Calculations on a neutral O interstitial in ZrTiN2 [R-3m] (28-atom cell, from the pure elements) with DFT (LDA) (remark: doubtful: it includes the strain energy of another functional's geometry) yield an E_f of -0.6 eV.
Calculations on a neutral W vacancy in a sheet of WS2 (36-atom cell, S-rich) with DFT-PBEsol yield an E_f of 4.3 eV.